DFT results

O_i in amorphous InGaZnO4 with a low mass density of 5.53 g/cm³
functional: HSE06
remark: a learned potential made the glass; not checked against measurements, and a related check on crystals missed
standard deviation σ of the site-resolved (0/-2) charge-state transition levels referenced to the valence-band maximum: 0.29 eV